Simulation summary

## Cd5ZnSe2Te4 [P3m1, #156]
GGA-PBEsol results
Voigt–Reuss–Hill shear modulus: 15.12 GPa
Young's modulus (Voigt–Reuss–Hill average): 40.80 GPa
elastic stiffness coefficient c11: 65.66 GPa
elastic stiffness coefficient c12: 36.48 GPa
elastic stiffness coefficient c13: 30.92 GPa